Computed values

Li<sub>3</sub>Np<sub>2</sub>S<sub>6</sub>Ti [No. 12] by r²SCAN => mean Bader charge (Li) 0.91 e, mean Bader charge (Np) 1.86 e, mean Bader charge (Ti) 1.69 e, mean Bader charge (S) -1.36 e
MgZrCl6 [P-31c] by r²SCAN+rVV10 => hole mass (in the ab plane) 5.0 m_e, hole mass (along c) 1.1 m_e
Mg<sub>2</sub>YZn<sub>2</sub> [No. 139] by r²SCAN => permittivity at 633 nm (ε1) -12, permittivity at 633 nm (ε2) 14
C<sub>12</sub>H<sub>8</sub>CoN<sub>4</sub> [No. 15] by r²SCAN+rVV10 => theoretical band gap 2.0 eV
PPtS [No. 60] by r²SCAN with spin–orbit coupling => valence spin splitting 0.00 meV, valence spin splitting coefficient α 0.00 eV Å, conduction spin splitting 0.00 meV, conduction spin splitting coefficient α 0.00 eV Å
AgAlS<sub>2</sub> [No. 160] by r²SCAN => density 4.48 g/cm³ [expt.: AgAlS2 (chalcopyrite, I-42d): density 3.94 g/cm³]
La4SiSbTe2 [No. 10] by r²SCAN+rVV10 => elastic constant (C11) 102 GPa, elastic constant (C12) 31.0 GPa, elastic constant (C13) 44.3 GPa, elastic constant (C22) 102 GPa, elastic constant (C23) 44.3 GPa, elastic constant (C33) 85.1 GPa
La4Pd12Al [Im-3m] by r²SCAN => unscreened plasma energy of free electrons 3.13 eV, lowest plasmon 10.55 eV, sunlight absorbed by an opaque piece 50 %, daylight through a 10 nm film 24 %, mean interband ε2 from 800 to 2500 nm 26
C10H17N3O5S [P21] by r²SCAN with spin–orbit coupling => valence spin splitting 0.00 meV, conduction spin splitting 0.00 meV
Bi2AlS4Br [No. 12] by r²SCAN+rVV10 => formation energy -0.8 eV per atom
C<sub>2</sub>O<sub>6</sub>Th [No. 15] by r²SCAN => electron density of states mass 11 m_e, effective density of conduction states at 300 K 9.1e+20 per cm³, distance to the next conduction band 0.00 eV, hole mass 3.9 m_e, hole density of states mass 6.2 m_e, effective density of valence states at 300 K 3.9e+20 per cm³
Ba3Al2F12 [Pnnm] by r²SCAN => hole mass (along b) 13 m_e
Mg<sub>3</sub>O<sub>4</sub>Zn [No. 8] by r²SCAN => electron density of states mass 0.33 m_e, effective density of conduction states at 300 K 4.8e+18 per cm³, distance to the next conduction band 4.07 eV, hole mass 2.8 m_e, hole density of states mass 5.0 m_e, effective density of valence states at 300 K 2.8e+20 per cm³
V3MoO6 [R3] by r²SCAN+U => nearest neighbours (V–O) 1.98 Å, nearest neighbours (Mo–O) 2.10 Å
HfMg<sub>2</sub>Rh<sub>4</sub>Sn [No. 123] by r²SCAN => interband ε2 (3 eV) 12, interband ε2 (5 eV) 10
Au<sub>2</sub>MgZn<sub>4</sub> [No. 166] by r²SCAN => volume 17 Å³ per atom
Ga<sub>2</sub>RuY<sub>2</sub> [No. 12] by r²SCAN => bulk modulus 86 GPa
AgSe<sub>4</sub>Ti<sub>2</sub> [No. 10] by r²SCAN (remark: metallic, and in good metals electrons carry most of the heat) => bulk over shear modulus 2.23, longitudinal sound speed 3.93 km/s, transverse sound speed 2.08 km/s, mean sound speed 2.33 km/s, Debye temperature 247 K, minimum lattice thermal conductivity 0.57 W/(m K)
LaAgAu [Immm] by r²SCAN => theoretical band gap with spin-orbit coupling 0.00 eV
PtGeSe [P213] by r²SCAN => electrons per atom (filled shells, Pt 5d) 8.8, band centre from the valence band top (filled shells, Pt 5d) -3.64 eV, electrons per atom (filled shells, Ge 4s) 1.5, band centre from the valence band top (filled shells, Ge 4s) -8.31 eV, electrons per atom (filled shells, Ge 4p) 2.5, band centre from the valence band top (filled shells, Ge 4p) -3.41 eV
F<sub>3</sub>OV [No. 6] by r²SCAN+rVV10 shifted to the HSE06 gap => onset of direct absorption at 1 per μm 5.08 eV, theoretical onset above band gap 0.35 eV, onset of direct absorption at 10 per μm 5.36 eV, direct absorption at 589 nm 0.00 per μm, efficiency of an ideal solar cell 0.5 μm thick by direct absorption 0.0 %
Ge<sub>5</sub>Ni<sub>3</sub>Sr<sub>2</sub> [No. 72] by r²SCAN => volume 18 Å³ per atom
GeSb<sub>2</sub>Se<sub>4</sub> [No. 160] by r²SCAN+rVV10 => electron density of states mass 0.89 m_e, effective density of conduction states at 300 K 2.1e+19 per cm³, distance to the next conduction band 0.38 eV, hole mass 0.27 m_e, hole density of states mass 1.4 m_e, effective density of valence states at 300 K 4.3e+19 per cm³
K<sub>4</sub>Np<sub>3</sub>S<sub>8</sub>V [No. 166] by r²SCAN+rVV10 => states at the Fermi level 0.20 per eV per atom